Within r²SCAN, NpPa2O6 (P-3m1) is found to have an absolute value of the spin moment μ_S at the Pa site (SOC included) of 0.29 μ_B, an absolute value of the spin moment μ_S at the Np site (SOC included) of 3.16 μ_B and a total m_s (with SOC) of 0.80 μB per formula unit.

V2FePt3 (Cmmm) was studied in r²SCAN, where its elastic tensor component C11 equals 306 GPa, its elastic tensor component C12 equals 185 GPa, its elastic tensor component C13 equals 146 GPa, its elastic tensor component C22 equals 288 GPa, its elastic tensor component C23 equals 148 GPa and its elastic tensor component C33 equals 363 GPa.

Within HSE06, Na2CaVO9P2 (Pnma) is found to have a computed minimum vertical gap between the valence and conduction bands of 4.11 eV.

Ga3Ir2Mg (Cmmm) was studied in r²SCAN, where its shortest Ir–Ga distance equals 2.53 angstrom and its shortest Mg–Ir distance equals 2.75 angstrom.

Sc2TaIr9 (P4/mmm) was studied in r²SCAN, where its G-modulus equals 153 GPa, its tensile modulus equals 391 GPa, its ν equals 0.27, its ρ equals 18.5 g cm⁻³, its modulus of hydrostatic compression equals 288 GPa and its A^U equals 0.71.

Within r²SCAN, Pt2PdCuO6 (Cmmm) is found to have an absolute value of the spin moment μ_S at the Cu site (SOC included) of 0.62 μ_B.

PdNaRb2F6 (I4/mmm) was studied in r²SCAN, where its average volume per atom equals 16 Å³ per atom.

Na3PuV2S6 (C2/m) was studied in r²SCAN, where its formation energy per atom equals -1.5 eV atom⁻¹.